DFT results

Task: estimate the SevenNet-l3i5 (machine-learned potential) result for the Va$_{\mathrm{Pd}}^{0}$ defect (site 3 of 3) in Pd$_5$Ag$_4$Zn [No. 123] (40-atom cell, chemical potentials of the pure elements).
Answer: formation energy E$_f$ 1.24 eV

Task: estimate the LAK result for a neutral In-on-Ga antisite (site 2 of 2) in InGa2P3 [Pmn21] (24-atom cell, from the pure elements) (remark: doubtful: it includes the strain energy of another functional's geometry).
Answer: formation energy E$_f$ 0.57 eV